perovskite (SrTiO3)_8 containing 4 substitutional Ba at Sr positions, one quasi-random cell, (111) film at -2% biaxial strain, space group Cc; r2SCAN+rVV10 (remark: not checked against measurements; for one orientation of the dopants); average length of the bonds to strontium: 2.736 Å; shortest Sr–ligand distance: 2.687 Å; effective CN of Sr atoms: 11.8; maximum Sr displacement from the ideal position: 0.08 Å; average length of the bonds to barium: 2.786 Å; shortest Ba–ligand distance: 2.727 Å
polar orthorhombic (Pca21) Hf0.75Zr0.25O2 with Sr on 3.12% of the cation sites and compensating vacancies on 1.56% of the O sites, fully relaxed, single Hf23Zr8SrO63 SQS; r2SCAN+rVV10; average bond distance of Sr to its bonded neighbors: 2.436 Å
perovskite SrHfO3 with 1 La and 1 K for Sr per 8 formula units, lowest-energy ordering sampled, stress-free Pm structure; r2SCAN+rVV10 (remark: not checked against measurements); average length of the bonds to strontium: 2.693 Å; shortest Sr–ligand distance: 2.509 Å; effective CN of Sr atoms: 8.3; maximum Sr displacement from the ideal position: 0.19 Å; average length of the bonds to lanthanum: 2.589 Å; shortest La–ligand distance: 2.443 Å
perovskite SrZrO3 with 1 Sr replaced by La and 1 O by N in a supercell of 8 formula units, lowest-energy ordering sampled, stress-free Pm structure; r2SCAN+rVV10 (remark: not checked against measurements); average length of the bonds to strontium: 2.669 Å; shortest Sr–ligand distance: 2.479 Å; effective CN of Sr atoms: 7.7; maximum Sr displacement from the ideal position: 0.24 Å; average length of the bonds to lanthanum: 2.577 Å; shortest La–ligand distance: 2.361 Å
B1 SrO with 1 substitutional Be on the Sr sublattice per 16-formula-unit supercell, fully relaxed, space group R3m; r2SCAN+rVV10 (remark: not checked against measurements); average length of the bonds to strontium: 2.552 Å; shortest Sr–ligand distance: 2.348 Å; effective CN of Sr atoms: 5.8; maximum Sr displacement from the ideal position: 0.16 Å; average length of the bonds to beryllium: 1.622 Å; shortest Be–ligand distance: 1.622 Å
perovskite SrZrO3 with 1 Mg for Zr and 1 W for Zr in 8 formula units, lowest arrangement found, stress-free, space group P-1; r2SCAN+rVV10 (remark: not checked against measurements); average length of the bonds to strontium: 2.684 Å; shortest Sr–ligand distance: 2.479 Å; effective CN of Sr atoms: 8.2; maximum Sr displacement from the ideal position: 0.25 Å; average length of the bonds to zirconium: 2.090 Å; shortest Zr–ligand distance: 2.053 Å
perovskite SrTiO3 with 1 Sr replaced by Ca and 1 Ti by Zr in a supercell of 8 formula units, one quasirandom arrangement, vanishing stress tensor, sp. gr. P1; r2SCAN+rVV10 (remark: not checked against measurements); average length of the bonds to strontium: 2.711 Å; shortest Sr–ligand distance: 2.510 Å; effective CN of Sr atoms: 10.5; maximum Sr displacement from the ideal position: 0.12 Å; average length of the bonds to calcium: 2.604 Å; shortest Ca–ligand distance: 2.405 Å
Ca-alloyed RP Sr4Ti3O10 (1 Sr → Ca per 2 f.u.), fully relaxed, space group P1; r2SCAN+rVV10 (remark: not checked against measurements); average length of the bonds to strontium: 2.697 Å; shortest Sr–ligand distance: 2.425 Å; effective CN of Sr atoms: 10.3; maximum Sr displacement from the ideal position: 0.05 Å; average length of the bonds to calcium: 2.522 Å; shortest Ca–ligand distance: 2.413 Å
perovskite-type SrZrO3 with 2 Er on the Zr sublattice and 1 vacancy on the O sublattice per 8 formula units, lowest-energy ordering sampled, stress-free Pm structure; r2SCAN+rVV10 (remark: not checked against measurements); average length of the bonds to strontium: 2.652 Å; shortest Sr–ligand distance: 2.440 Å; effective CN of Sr atoms: 7.2; maximum Sr displacement from the ideal position: 0.30 Å; average length of the bonds to zirconium: 2.103 Å; shortest Zr–ligand distance: 2.084 Å